1. Cd1 Ge2 Sc2(301) (P4/mbm, #127): r²SCAN surface energy 1.2 J/m²
2. Fe1 P1 Zr1(210) (Pnma, #62), non-spin-polarized: r2SCAN+rVV10 surface energy 2.4 J/m²
3. Ir2 Si2 Th1(104) (P4/nmm, #129): r²SCAN surface energy 1.9 J/m²
4. C2 In1 Th3(0001) (P6₃/mmc, #194): r²SCAN surface energy 1.0 J/m²